Calculated properties

Formula, Symmetry, System, Functional, Remark, Result
"amorphous SiO2 with 4.1 OH per nm², carrying the product of O-H* + Mo(PhEt)2 → O-Mo(PhEt)(PhEt·H)*", -, "reaction Mo(PhEt)(PhEt·H)* + H2 → MoH(PhEt)(PhEt·H)* + H* (with that H on an atom that held the fragment), 1.45 nm² slab cell, gas phase at 10 Pa", transition-state theory on rev-vdW-DF2//r2SCAN+rVV10, "not checked against measurements; a by-product's leaving isn't counted; a lower path may exist; a product has no bond to the surface, and might desorb; a structure isn't fully relaxed; one patch of a glass that a learned potential made; other bonds change too; the precursor's own reaction is doubtful; the product can fall back, so it assumes a further step that takes 1 s; the saddle covers only part of the step; the slab has a lower form", "lg(r_net / s⁻¹) per site, competing pathways excluded, T = 150 °C -11.0; lg(r_net / s⁻¹) per site, competing pathways excluded, T = 250 °C -10.9; lg(r_net / s⁻¹) per site, competing pathways excluded, T = 350 °C -10.9; lg(r_net / s⁻¹) per site, competing pathways excluded, T = 450 °C -10.9"
beta-silicon nitride, "P63/m, hexagonal", "Zn_Si center, ground-state structure at each charge state q", r²SCAN, the supercell may bias an open shell's anisotropy; not checked against measurements, "minimum principal component of the elastic dipole tensor for q = 0 (positive = expansive) 10.6 eV; intermediate principal elastic dipole component, charge 0 (sign convention: positive = expansive) 11.6 eV; largest principal value of the elastic dipole tensor in charge state 0 (positive for lattice expansion) 17.5 eV"